First-principles data

Compound, Symmetry, System, Functional, Remark, Result
Al₂HgNi₃, P4/mmm, on the lattice of Ni3ZnAl2, LAK, -, density of states within about 0.2 eV of the Fermi level 0.423 states/eV per atom
SnWS₂Se₂, P3m1, -, r²SCAN+rVV10, -, density of states within about 0.2 eV of the Fermi level 0.234 states/eV per atom
LaCu3Al2, P6/mmm, -, r²SCAN, doubtful, density of states within about 0.2 eV of the Fermi level 0.421 states/eV per atom
IrNb₅, Cmmm, at 4 GPa, MGGAC, -, density of states within about 0.2 eV of the Fermi level 0.545 states/eV per atom
Al₃CoAg₂, P3m1, -, PBEsol+SOC, doubtful, density of states within about 0.2 eV of the Fermi level 0.545 states/eV per atom
Al₆CoGe₂, P-6, -3% uniaxial strain along [11-20], GGA-PBEsol, -, "density of states within about 0.2 eV of the Fermi level 0.362 states/eV per atom; energy relative to the unstrained cell 3.108 meV/atom; uniaxial stress, positive in tension -1.775 GPa"
orthorhombic SnTi₃, -, at 8 GPa, GGA-PBEsol, -, density of states within about 0.2 eV of the Fermi level 0.875 states/eV per atom
TlCdSbS, R3m, -, BLYP, -, density of states within about 0.2 eV of the Fermi level 0.096 states/eV per atom; shear modulus (Hill average) 13.63 GPa; Young's modulus (Hill average) 36.09 GPa; elastic constant C11 55.88 GPa; elastic constant C12 25.86 GPa; elastic constant C13 21.03 GPa
YS, F-43m, -, GGA-PBEsol, -, density of states within about 0.2 eV of the Fermi level 0.527 states/eV per atom; mean Fermi velocity 5.494 10⁵ m/s; energy relative to the rocksalt structure 515.5 meV/atom
Pt₂SrAs, I-42d, -, HSE, -, density of states within about 0.2 eV of the Fermi level 0.207 states/eV per atom
PtCo₂FeN, P4/mmm, +1% biaxial strain in the (001) plane, GGA-PBEsol, -, "density of states within about 0.2 eV of the Fermi level 0.878 states/eV per atom; spin polarisation near the Fermi level -61.99 %; largest spin moment on one atom 2.556 μB; orbital moment of the most magnetic element 0.034 μB; energy relative to the unstrained cell 3.430 meV/atom; mean in-plane stress, positive in tension 4.949 GPa"
ScGaGe, Cmcm, -, MS1, -, density of states within about 0.2 eV of the Fermi level 0.374 states/eV per atom
MoRu8, I4/mmm, -, r²SCAN, -, density of states within about 0.2 eV of the Fermi level 1.060 states/eV per atom
HfTiVTe6, P3m1, +1.6% biaxial strain in the (0001) plane, rev-vdW-DF2, -, "density of states within about 0.2 eV of the Fermi level 0.580 states/eV per atom; spin polarisation near the Fermi level 40.87 %; largest spin moment on one atom 1.409 μB; energy relative to the unstrained cell 3.729 meV/atom; mean in-plane stress, positive in tension 1.308 GPa"
Al₂Cd₄Y₃, C2/m, -, HSE, -, density of states within about 0.2 eV of the Fermi level 0.544 states/eV per atom
Pt₂NbSe₄Te₂, Cm, +1% uniaxial strain along [010], EV93, -, density of states within about 0.2 eV of the Fermi level 0.475 states/eV per atom
HfSTe, R-3m, at 8 GPa, optB88-vdW, -, density of states within about 0.2 eV of the Fermi level 0.268 states/eV per atom
AuNiZr₂, Pmc2₁, -, HSE, -, density of states within about 0.2 eV of the Fermi level 0.725 states/eV per atom
RhPt₂CoFe₆, P4mm, -, r²SCAN, -, density of states within about 0.2 eV of the Fermi level 0.580 states/eV per atom; spin polarisation near the Fermi level -50.81 %; largest spin moment on one atom 3.256 μB
BiScIn, P4/nmm, on the lattice of MgScBi, vdW-DF2, -, density of states within about 0.2 eV of the Fermi level 0.908 states/eV per atom
CrB-type vanadium monoboride, -, -, GGA-PBEsol, -, density of states within about 0.2 eV of the Fermi level 0.308 states/eV per atom; mean Fermi velocity 4.012 10⁵ m/s
ordered Ta₀.₂Nb₀.₈Ru, P2/m, "+2.4% uniaxial strain along [001], other dimensions held", revTPSS, -, density of states within about 0.2 eV of the Fermi level 0.678 states/eV per atom
Sc4RhLi2Ga, R-3m, -, GGA-PBEsol, -, density of states within about 0.2 eV of the Fermi level 0.758 states/eV per atom
Hf2CoIn, P4/mmm, -, GGA-PBEsol, -, density of states within about 0.2 eV of the Fermi level 1.025 states/eV per atom; mean Fermi velocity 2.629 10⁵ m/s; spin polarisation near the Fermi level 3.59 %; shear modulus (Hill average) 31.04 GPa; Young's modulus (Hill average) 85.96 GPa; elastic constant C11 183.2 GPa
FeV₃Nb₂, R-3m, +1.6% biaxial strain in the (0001) plane, GGA-PBEsol, -, "density of states within about 0.2 eV of the Fermi level 0.926 states/eV per atom; energy relative to the unstrained cell 5.599 meV/atom; mean in-plane stress, positive in tension 4.023 GPa"
GaTa₂Se₂, R-3m, -, OFR2, -, density of states within about 0.2 eV of the Fermi level 0.445 states/eV per atom
rock-salt vanadium nitride, Fm-3m, at 4 GPa, GGA-PBEsol, -, density of states within about 0.2 eV of the Fermi level 0.777 states/eV per atom; mean Fermi velocity 4.662 10⁵ m/s
SnAu, P6/mmm, -, r²SCAN, doubtful, density of states within about 0.2 eV of the Fermi level 0.465 states/eV per atom
FeCaSb₂, P4/nmm, at 3 GPa, DFT-LDA, -, density of states within about 0.2 eV of the Fermi level 0.714 states/eV per atom; largest spin moment on one atom 1.027 μB; magnetocrystalline anisotropy per volume (positive for an easy axis) -0.288 MJ/m³; orbital moment of the most magnetic element 0.080 μB
MoReP₂, P6₃/mmc, -, GGA-PBEsol, -, density of states within about 0.2 eV of the Fermi level 0.380 states/eV per atom; shear modulus (Hill average) 133.7 GPa; Young's modulus (Hill average) 341.2 GPa; elastic constant C11 350.2 GPa; elastic constant C12 167.2 GPa; elastic constant C13 196.6 GPa
Pu₂O₂Se, P-3m1, -, TASK, doubtful, density of states within about 0.2 eV of the Fermi level 1.292 states/eV per atom; spin polarisation near the Fermi level 100 %
TaNb4W5, P4/mmm, -, optPBE-vdW, -, density of states within about 0.2 eV of the Fermi level 0.679 states/eV per atom